{"compound": "RbVO2(HPO4)", "space_group": "Pbca, #61", "method": "r2SCAN shifted to the HSE06 gap", "threshold energy for direct absorption of 1 per micrometer [eV]": 3.93, "calculated absorption onset relative to the band gap [eV]": 0.08, "threshold energy for direct absorption of 10 per micrometer [eV]": 4.22, "α at 589 nm (direct transitions only) [per μm]": 0.00, "limiting efficiency of a 0.5-micrometre-thick solar cell based on the direct absorption spectrum [%]": 0.1}
{"compound": "RbGe2N3", "space_group": "Cmc21", "method": "r2SCAN shifted to the HSE06 gap", "threshold energy for direct absorption of 1 per micrometer [eV]": 3.33, "calculated absorption onset relative to the band gap [eV]": 0.58, "threshold energy for direct absorption of 10 per micrometer [eV]": 4.45, "α at 589 nm (direct transitions only) [per μm]": 0.00, "limiting efficiency of a 0.5-micrometre-thick solar cell based on the direct absorption spectrum [%]": 2.7}
{"compound": "CsRbHfCl6", "space_group": "P-31c, #163", "method": "r2SCAN+rVV10 shifted to the HSE06 gap", "threshold energy for direct absorption of 1 per micrometer [eV]": 5.69, "calculated absorption onset relative to the band gap [eV]": 0.03, "threshold energy for direct absorption of 10 per micrometer [eV]": 5.75, "α at 589 nm (direct transitions only) [per μm]": 0.00, "limiting efficiency of a 0.5-micrometre-thick solar cell based on the direct absorption spectrum [%]": 0.0}
{"compound": "C16H30CrO4P2", "space_group": "P-1, #2", "method": "r2SCAN+rVV10 shifted to the HSE06 gap", "threshold energy for direct absorption of 1 per micrometer [eV]": 4.37, "calculated absorption onset relative to the band gap [eV]": 0.00, "threshold energy for direct absorption of 10 per micrometer [eV]": 4.41, "α at 589 nm (direct transitions only) [per μm]": 0.00, "limiting efficiency of a 0.5-micrometre-thick solar cell based on the direct absorption spectrum [%]": 0.0}
{"compound": "ZnNiGe2O6", "space_group": "P21/c, #14", "method": "r2SCAN+U shifted to the HSE06 gap", "threshold energy for direct absorption of 1 per micrometer [eV]": 4.54, "calculated absorption onset relative to the band gap [eV]": 0.77, "threshold energy for direct absorption of 10 per micrometer [eV]": 5.37, "α at 589 nm (direct transitions only) [per μm]": 0.00, "limiting efficiency of a 0.5-micrometre-thick solar cell based on the direct absorption spectrum [%]": 0.0}
{"compound": "RbK2LaCl6", "space_group": "R3, #146", "method": "r2SCAN+rVV10 shifted to the HSE06 gap", "threshold energy for direct absorption of 1 per micrometer [eV]": 6.85, "calculated absorption onset relative to the band gap [eV]": 0.09, "threshold energy for direct absorption of 10 per micrometer [eV]": 6.89, "α at 589 nm (direct transitions only) [per μm]": 0.00, "limiting efficiency of a 0.5-micrometre-thick solar cell based on the direct absorption spectrum [%]": 0.0}
{"compound": "C8H16CdCl4N6", "space_group": "P-1, #2", "method": "r2SCAN+rVV10 shifted to the HSE06 gap", "threshold energy for direct absorption of 1 per micrometer [eV]": 5.15, "calculated absorption onset relative to the band gap [eV]": 0.26, "threshold energy for direct absorption of 10 per micrometer [eV]": 6.63, "α at 589 nm (direct transitions only) [per μm]": 0.00, "limiting efficiency of a 0.5-micrometre-thick solar cell based on the direct absorption spectrum [%]": 0.0}
{"compound": "EuSiF6", "space_group": "R-3m, #166", "method": "r2SCAN shifted to the HSE06 gap", "threshold energy for direct absorption of 1 per micrometer [eV]": 5.66, "calculated absorption onset relative to the band gap [eV]": 1.01, "threshold energy for direct absorption of 10 per micrometer [eV]": 5.82, "α at 589 nm (direct transitions only) [per μm]": 0.00, "limiting efficiency of a 0.5-micrometre-thick solar cell based on the direct absorption spectrum [%]": 0.0}
{"compound": "C3H2CuN7", "space_group": "P21/c, #14", "method": "r2SCAN+rVV10 shifted to the HSE06 gap", "threshold energy for direct absorption of 1 per micrometer [eV]": 3.69, "calculated absorption onset relative to the band gap [eV]": 0.05, "threshold energy for direct absorption of 10 per micrometer [eV]": 3.84, "α at 589 nm (direct transitions only) [per μm]": 0.00, "limiting efficiency of a 0.5-micrometre-thick solar cell based on the direct absorption spectrum [%]": 0.6}
{"compound": "KYBeF6", "space_group": "P21/m, #11", "method": "r2SCAN shifted to the HSE06 gap", "threshold energy for direct absorption of 1 per micrometer [eV]": 10.09, "calculated absorption onset relative to the band gap [eV]": 0.24, "threshold energy for direct absorption of 10 per micrometer [eV]": 10.68, "α at 589 nm (direct transitions only) [per μm]": 0.00, "limiting efficiency of a 0.5-micrometre-thick solar cell based on the direct absorption spectrum [%]": 0.0}
{"compound": "CdIn6Br8", "space_group": "R-3, #148", "method": "r2SCAN+rVV10 shifted to the HSE06 gap", "threshold energy for direct absorption of 1 per micrometer [eV]": 2.90, "calculated absorption onset relative to the band gap [eV]": 0.10, "threshold energy for direct absorption of 10 per micrometer [eV]": 3.29, "α at 589 nm (direct transitions only) [per μm]": 0.00, "limiting efficiency of a 0.5-micrometre-thick solar cell based on the direct absorption spectrum [%]": 5.6}
{"compound": "BaP4O11", "space_group": "P21/c, #14", "method": "r2SCAN shifted to the HSE06 gap", "threshold energy for direct absorption of 1 per micrometer [eV]": 7.95, "calculated absorption onset relative to the band gap [eV]": 0.81, "threshold energy for direct absorption of 10 per micrometer [eV]": 9.04, "α at 589 nm (direct transitions only) [per μm]": 0.00, "limiting efficiency of a 0.5-micrometre-thick solar cell based on the direct absorption spectrum [%]": 0.0}
{"compound": "Lu2NiTiO6", "space_group": "R-3", "method": "r2SCAN+U shifted to the HSE06 gap", "threshold energy for direct absorption of 1 per micrometer [eV]": 4.57, "calculated absorption onset relative to the band gap [eV]": 0.11, "threshold energy for direct absorption of 10 per micrometer [eV]": 4.75, "α at 589 nm (direct transitions only) [per μm]": 0.00, "limiting efficiency of a 0.5-micrometre-thick solar cell based on the direct absorption spectrum [%]": 0.0}
{"compound": "NaSn(CO3)(PO4)", "space_group": "P21/m, #11", "method": "r2SCAN shifted to the HSE06 gap", "threshold energy for direct absorption of 1 per micrometer [eV]": 6.22, "calculated absorption onset relative to the band gap [eV]": 0.83, "threshold energy for direct absorption of 10 per micrometer [eV]": 7.28, "α at 589 nm (direct transitions only) [per μm]": 0.00, "limiting efficiency of a 0.5-micrometre-thick solar cell based on the direct absorption spectrum [%]": 0.0}
{"compound": "CsKLiI3", "space_group": "Cmcm, #63", "method": "r2SCAN+rVV10 shifted to the HSE06 gap", "threshold energy for direct absorption of 1 per micrometer [eV]": 5.06, "calculated absorption onset relative to the band gap [eV]": 0.08, "threshold energy for direct absorption of 10 per micrometer [eV]": 5.88, "α at 589 nm (direct transitions only) [per μm]": 0.00, "limiting efficiency of a 0.5-micrometre-thick solar cell based on the direct absorption spectrum [%]": 0.0}
{"compound": "hexagonal cesium manganese fluoride", "method": "r2SCAN+U shifted to the HSE06 gap", "threshold energy for direct absorption of 1 per micrometer [eV]": 6.66, "calculated absorption onset relative to the band gap [eV]": 0.97, "threshold energy for direct absorption of 10 per micrometer [eV]": 7.64, "α at 589 nm (direct transitions only) [per μm]": 0.00, "limiting efficiency of a 0.5-micrometre-thick solar cell based on the direct absorption spectrum [%]": 0.0}
{"compound": "LiBi3O4Br2", "space_group": "Amm2, #38", "method": "r2SCAN shifted to the HSE06 gap + spin-orbit coupling", "threshold energy for direct absorption of 1 per micrometer [eV]": 3.52, "calculated absorption onset relative to the band gap [eV]": 0.72, "threshold energy for direct absorption of 10 per micrometer [eV]": 3.77, "α at 589 nm (direct transitions only) [per μm]": 0.00, "limiting efficiency of a 0.5-micrometre-thick solar cell based on the direct absorption spectrum [%]": 1.0}
{"compound": "Bi2O2(SO4)", "space_group": "C2/c, #15", "method": "r2SCAN shifted to the HSE06 gap + spin-orbit coupling", "threshold energy for direct absorption of 1 per micrometer [eV]": 3.90, "calculated absorption onset relative to the band gap [eV]": 0.51, "threshold energy for direct absorption of 10 per micrometer [eV]": 3.95, "α at 589 nm (direct transitions only) [per μm]": 0.00, "limiting efficiency of a 0.5-micrometre-thick solar cell based on the direct absorption spectrum [%]": 0.1}
{"compound": "CeTaV2O6", "space_group": "R3, #146", "method": "r2SCAN+U shifted to the HSE06 gap", "threshold energy for direct absorption of 1 per micrometer [eV]": 2.90, "calculated absorption onset relative to the band gap [eV]": 0.12, "threshold energy for direct absorption of 10 per micrometer [eV]": 3.43, "α at 589 nm (direct transitions only) [per μm]": 0.00, "limiting efficiency of a 0.5-micrometre-thick solar cell based on the direct absorption spectrum [%]": 5.0}
{"compound": "Rb4SiSe4", "space_group": "P42/nmc, #137", "method": "r2SCAN+rVV10 shifted to the HSE06 gap", "threshold energy for direct absorption of 1 per micrometer [eV]": 3.66, "calculated absorption onset relative to the band gap [eV]": 0.49, "threshold energy for direct absorption of 10 per micrometer [eV]": 4.19, "α at 589 nm (direct transitions only) [per μm]": 0.00, "limiting efficiency of a 0.5-micrometre-thick solar cell based on the direct absorption spectrum [%]": 0.9}
{"compound": "C10H5FO3", "space_group": "P-1, #2", "method": "r2SCAN+rVV10 shifted to the HSE06 gap", "threshold energy for direct absorption of 1 per micrometer [eV]": 2.92, "calculated absorption onset relative to the band gap [eV]": 0.06, "threshold energy for direct absorption of 10 per micrometer [eV]": 2.93, "α at 589 nm (direct transitions only) [per μm]": 0.00, "limiting efficiency of a 0.5-micrometre-thick solar cell based on the direct absorption spectrum [%]": 5.4}
{"compound": "ammonium fluorotitanate", "space_group": "P-3m1, #164", "method": "r2SCAN+rVV10 shifted to the HSE06 gap", "threshold energy for direct absorption of 1 per micrometer [eV]": 7.24, "calculated absorption onset relative to the band gap [eV]": 0.05, "threshold energy for direct absorption of 10 per micrometer [eV]": 7.30, "α at 589 nm (direct transitions only) [per μm]": 0.00, "limiting efficiency of a 0.5-micrometre-thick solar cell based on the direct absorption spectrum [%]": 0.0}
{"compound": "CaAl2Si2O7(OH)2·H2O", "space_group": "Pnma, #62", "method": "r2SCAN shifted to the HSE06 gap", "threshold energy for direct absorption of 1 per micrometer [eV]": 7.54, "calculated absorption onset relative to the band gap [eV]": 0.43, "threshold energy for direct absorption of 10 per micrometer [eV]": 8.60, "α at 589 nm (direct transitions only) [per μm]": 0.00, "limiting efficiency of a 0.5-micrometre-thick solar cell based on the direct absorption spectrum [%]": 0.0}
{"compound": "BaPo(BO3)2", "space_group": "R-3", "method": "r2SCAN shifted to the HSE06 gap + spin-orbit coupling", "threshold energy for direct absorption of 1 per micrometer [eV]": 3.87, "calculated absorption onset relative to the band gap [eV]": 0.00, "threshold energy for direct absorption of 10 per micrometer [eV]": 3.94, "α at 589 nm (direct transitions only) [per μm]": 0.00, "limiting efficiency of a 0.5-micrometre-thick solar cell based on the direct absorption spectrum [%]": 0.1}
{"compound": "ZnV2Cl6", "space_group": "C2/m, #12", "method": "r2SCAN+U+rVV10 shifted to the HSE06 gap", "threshold energy for direct absorption of 1 per micrometer [eV]": 4.21, "calculated absorption onset relative to the band gap [eV]": 0.29, "threshold energy for direct absorption of 10 per micrometer [eV]": 5.35, "α at 589 nm (direct transitions only) [per μm]": 0.00, "limiting efficiency of a 0.5-micrometre-thick solar cell based on the direct absorption spectrum [%]": 0.0}
{"compound": "CaCo2Cl6", "space_group": "C2/m, #12", "method": "r2SCAN+U+rVV10 shifted to the HSE06 gap", "threshold energy for direct absorption of 1 per micrometer [eV]": 4.58, "calculated absorption onset relative to the band gap [eV]": 0.08, "threshold energy for direct absorption of 10 per micrometer [eV]": 4.87, "α at 589 nm (direct transitions only) [per μm]": 0.00, "limiting efficiency of a 0.5-micrometre-thick solar cell based on the direct absorption spectrum [%]": 0.0}
{"compound": "SrCdCoF6", "space_group": "P-31c", "method": "r2SCAN+U shifted to the HSE06 gap", "threshold energy for direct absorption of 1 per micrometer [eV]": 5.91, "calculated absorption onset relative to the band gap [eV]": 1.60, "threshold energy for direct absorption of 10 per micrometer [eV]": 7.60, "α at 589 nm (direct transitions only) [per μm]": 0.00, "limiting efficiency of a 0.5-micrometre-thick solar cell based on the direct absorption spectrum [%]": 0.0}
{"compound": "CsRbSeF6", "space_group": "P3m1, #156", "method": "r2SCAN shifted to the HSE06 gap", "threshold energy for direct absorption of 1 per micrometer [eV]": 6.06, "calculated absorption onset relative to the band gap [eV]": 0.42, "threshold energy for direct absorption of 10 per micrometer [eV]": 6.06, "α at 589 nm (direct transitions only) [per μm]": 0.00, "limiting efficiency of a 0.5-micrometre-thick solar cell based on the direct absorption spectrum [%]": 0.0}
{"compound": "Rb3Mn2Br5Cl2", "space_group": "I4/mmm, #139", "method": "r2SCAN+U+rVV10 shifted to the HSE06 gap", "threshold energy for direct absorption of 1 per micrometer [eV]": 4.91, "calculated absorption onset relative to the band gap [eV]": 0.29, "threshold energy for direct absorption of 10 per micrometer [eV]": 5.14, "α at 589 nm (direct transitions only) [per μm]": 0.00, "limiting efficiency of a 0.5-micrometre-thick solar cell based on the direct absorption spectrum [%]": 0.0}
{"compound": "KIn2AcBr6", "space_group": "R3", "method": "r2SCAN+rVV10 shifted to the HSE06 gap", "threshold energy for direct absorption of 1 per micrometer [eV]": 4.17, "calculated absorption onset relative to the band gap [eV]": 0.20, "threshold energy for direct absorption of 10 per micrometer [eV]": 4.21, "α at 589 nm (direct transitions only) [per μm]": 0.00, "limiting efficiency of a 0.5-micrometre-thick solar cell based on the direct absorption spectrum [%]": 0.0}
{"compound": "CsRb2MoF6", "space_group": "P21/c, #14", "method": "r2SCAN+U shifted to the HSE06 gap", "threshold energy for direct absorption of 1 per micrometer [eV]": 6.36, "calculated absorption onset relative to the band gap [eV]": 2.51, "threshold energy for direct absorption of 10 per micrometer [eV]": 8.24, "α at 589 nm (direct transitions only) [per μm]": 0.00, "limiting efficiency of a 0.5-micrometre-thick solar cell based on the direct absorption spectrum [%]": 0.0}
{"compound": "RbNaCu2I4", "space_group": "I222", "method": "r2SCAN+rVV10 shifted to the HSE06 gap", "threshold energy for direct absorption of 1 per micrometer [eV]": 4.09, "calculated absorption onset relative to the band gap [eV]": 0.45, "threshold energy for direct absorption of 10 per micrometer [eV]": 4.14, "α at 589 nm (direct transitions only) [per μm]": 0.00, "limiting efficiency of a 0.5-micrometre-thick solar cell based on the direct absorption spectrum [%]": 0.0}